| Compound | Space group | Case | Functional | Remark | Transition level above valence band (+3/+2) [eV] | Transition level below conduction band (+3/+2) [eV] |
|---|---|---|---|---|---|---|
| wurtzite cadmium sulfide | No. 186 | Ru interstitial defect | r²SCAN+rVV10 with HSE06 band edges | a lower state may be missing; less sure for a partly filled d or f shell; a charge may not be stable; an unsure finite-size correction | 0.00 | 2.23 |